Computed values

Compound, Case, Functional, Remark, Initial-state chemical shift of the O 1s binding energy from its mean in the defect-free film [eV], Change in the atom's initial-state O 1s binding energy on introducing the defect [eV]
reduced-density amorphous InGaZnO₄ (ρ = 5.53 g cm⁻³), "O atom (bonded to 3 In and 1 Ga; to 3 In without the defect; 3.04 Å from the defect) at an O vacancy holding one H (charge +1; as H on metal; the missing O was bonded to 3 Ga and 1 Zn; nearest metals Ga at 2.1 Å, Zn at 2.2 Å, Ga at 2.4 Å, Ga at 2.5 Å and Ga at 3.1 Å)", r²SCAN, "not checked against measurements; a learned potential made the glass; the structure isn't a minimum in HSE06; without the cell's charged background, about 0.2 eV higher per unit of positive charge; with the core hole its sign may differ", 0.43, 0.53